Computed values

| crystal | symmetry | system | method | remark | result |
|---|---|---|---|---|---|
| ordered In₀.₅GaAl₀.₅S₃ | R3 | - | LDA | - | average electron effective mass 0.11 mₑ |
| α-tin(II) oxide | P4/nmm | +2% biaxial strain in the (001) plane | r²SCAN+D3(BJ) | doubtful | total energy per atom referenced to zero strain 7.530 meV atom⁻¹ |
| VSe2 | P-3m1 | +2.25% shear strain between [11-20] and [1-100] | PBE+D3(BJ) | doubtful | total energy per atom referenced to zero strain 1.666 meV atom⁻¹ |
| HfNbCSi | R3m | - | GGA-PBE | - | E_f -0.6 eV atom⁻¹ |
| Hf2TiVO8 | Cm | +2% biaxial strain in the (100) plane | PBE0 | - | calculated band gap 3.6 eV |
| ordered Sn₀.₅Ge₀.₅Se₂ | I4̄ | +1.5% biaxial strain in the (001) plane | PET-OMat-S+D3(BJ) (machine-learned potential) | doubtful: it relaxed to a cell whose proportions differ from the given one's by over 8% | mean atomic volume 28 A^3/atom |
| ScLuIn₂O₆ | I4̄2m | - | GGA-PBEsol | - | calculated band gap 1.7 eV |
| CaLaPd₄Ge₄ | C2/m | +3% uniaxial strain along [010] | GGA-PBEsol | - | distance from Ge to its farthest first-shell neighbor 2.559 angstrom; mean ε_trans -0.867 % |